DFT results

compound & system & theory & remark & intrinsic activation energy (relative to the adsorbed reactant) [eV] & relative energy of the transition state, with the separated reactants as zero [eV] & reverse barrier from the adsorbed products [eV] \\
\hline
amorphous SiO₂ with an OH coverage of 4.1 nm⁻² & etch step (*O)2Si(OH)2 + HF(g) + HF(g) → (*O)SiF(OH)2 + *OH + HF(g) (HF breaking the Si-O back bond, with a second HF as the proton's relay), initial d(Si–O) = 1.60, 1.63, 1.64, 1.64 Å at one Si site, 1.45 nm² supercell & HSE06-D3(BJ)//r²SCAN+rVV10 & r2SCAN+rVV10 missed its lab check on barriers; a higher saddle may lie on the way; one patch of a glass that a learned potential made; one site of one small amorphous model; the surface is metastable, as it has a lower form & 1.47 & 0.21 & 0.79 \\